| crystal | space group | system | functional | mean atomic volume [Å³ per atom] |
|---|---|---|---|---|
| tetragonal Ti3Cu2 | I4/mmm | - | DFT-r2SCAN | 14.7 |
| cubic VCu | Pm-3m | - | HISS | 12.8 |
| orthorhombic In2TlAl2Sb5 | Imm2 | external pressure of 3 GPa | DFT-r2SCAN | 31.3 |
| Ta2Se3 | P21/m | - | DFT (LDA) | 19.0 |